| Compound | Symmetry | System | experiment | Functional | Remark | Electron affinity [eV] |
|---|---|---|---|---|---|---|
| ordered Hf0.5Ti0.5O2(100) surface | Pmn2_1 | 7.8 Å slab | - | HSE06 | - | 2.91 |
| InSbSe3 | - | sheet | - | PBEsol | doubtful | 4.64 |
| PbSnO2 | P21/m | sheet, 1 layer | - | r2SCAN+rVV10 | - | 2.00 |
| lead selenide | Cmcm | ultrathin sheet, 4 monolayers | PbSe (Fm-3m): electron affinity 4.2 eV | LDA | - | 3.91 |
| orthorhombic zinc monoantimonide(010) surface | Pbca | 3.9 Å slab | - | PBE | - | 3.66 |
| ordered Hf0.5Zr0.5O2(001) surface | P2_1 | 10.4 Å slab | - | PBEsol | - | 1.51 |
| 10H-PbI2 | P3m1 | sheet, 2 layers | - | HSE06@PBE | - | 3.65 |
| germanium diselenide | - | ultrathin sheet | - | PBE | - | 5.61 |
| ordered Ga0.5Al0.5N(11-20) surface | P3m1 | 6.3 Å slab | - | HSE06@PBE | - | 3.20 |
| zinc oxide | - | (110)-cut slab, approximately 10 Å thick, with Cd on the outermost Zn sites | - | PBE | - | 4.91 |
| In2AlPAs2(010) surface | Imm2 | 6.2 Å slab | - | SCAN | - | 4.44 |
| PbZrS2F2 | P4mm | sheet, 1 layer | - | HSE06@PBE | doubtful | 4.37 |
| rock-salt silver chloride(001) surface | Fm-3m | 11.2 Å slab | AgCl (Fm-3m): electron affinity 3 eV | PBE+D3 | - | 4.50 |
| AlGa5Se3S3 | - | ultrathin sheet | - | HSE03 | doubtful | 3.37 |
| ordered Ge0.75Si0.25(100) surface | C2/m | 19.5 Å layer with hydrogen surface passivation | - | LDA | - | 3.94 |
| InAl2P2As(11-20) surface | P3m1 | 6.0 Å slab | - | PBEsol | - | 4.98 |